Calculated properties

## Ge(110) covered with 3 atomic planes of ZnS and topped with Ca
Our DFT code (r²SCAN) results
Φ_Bn: 0.0509 eV

## Sc3Si5 on Si, Zr first, 1/3 Ga in plane 1, doped to 3 × 10²⁰ cm⁻³
Our DFT code (LDA) results
Φ_Bn: -0.0152 eV
interface separation work (W_sep): 2.86 J m⁻²
depth of E_F in the slab's own bands: 0.015 eV
common logarithm of the p-contact specific contact resistance: -8.55 Ω cm²

## Ge(110) covered with 2 atomic planes of ZnS and topped with Pt
Our DFT code (r²SCAN) results
Φ_Bn: 0.872 eV

## type-B NiSi2/Si interface at a doping concentration of 3 × 10²⁰ cm⁻³
PBEsol interface lineup with HSE06 bulk band edges including spin-orbit coupling results
Φ_Bn: 0.754 eV

## type-A CoSi2/Si interface with 1/3 ML of B in plane 2 and a doping concentration of 3 × 10²⁰ cm⁻³
VASP (PBE) results
Φ_Bn: 0.370 eV
depth of E_F in the slab's own bands: 0.00 eV
common logarithm of the p-contact specific contact resistance: -8.95 Ω cm²

## Zr3Si5 on Si, doped to 3 × 10²⁰ cm⁻³
Our DFT code (LDA) results
Φ_Bn: -0.106 eV
interface separation work (W_sep): 2.66 J m⁻²
depth of E_F in the slab's own bands: 0.11 eV
common logarithm of the p-contact specific contact resistance: -8.39 Ω cm²

## Pt on 1-plane MgS on GaP(110)
Our DFT code (LDA) results
Φ_Bn: 1.86 eV
log₁₀ D(E_midgap): 14.00 per eV and cm²
interface separation work (W_sep): 1.62 J m⁻²
slope parameter S: 0.33

## Pt on 2-plane ZnS on GaP(110)
Our DFT code (r²SCAN) results
Φ_Bn: 1.63 eV